crystal	symmetry	system	experiment	theory	remark	result
inverse perovskite lithium barium fluoride	-	-	band gap 9.8 eV	PBE+D4	-	calculated smallest direct gap 6.642 eV
NaCoCl₃	Cmcm	-	-	DFT-PBEsol	-	energy of formation -1.03 eV per atom
Sr₂PbTiO₆	P4/mmm	-	-	DFT-r2SCAN	doubtful	hole mass (harmonic mean over directions) 0.533 m_e
4H-SiC	P63mc	-3% biaxial strain in the (0001) plane	unstrained SiC (4H, P63mc): hole mass 1 m_e (300 K)	GFN1-xTB (tight binding)	-	hole mass (harmonic mean over directions) 1.049 m_e; energy relative to the unstrained cell 32.91 meV/atom; mean in-plane stress, positive in tension -16.26 GPa
LaSbFe2O6	R3	-	-	PET-OMat-S (machine-learned potential)	-	bulk modulus 100 GPa
ordered Ge₀.₁₂₅Si₀.₈₇₅	Pmm2	at 4 GPa	-	Tersoff (force field)	without LO-TO splitting	top optical phonon 559 cm⁻¹
TlYS2	R-3m	-	-	DFT-r2SCAN	-	volume 26.2 Å³ per atom
γ-Nb₄N₃	-	-1.2% biaxial strain in the (001) plane	-	DFT-PBEsol	-	volume 11.4 Å³ per atom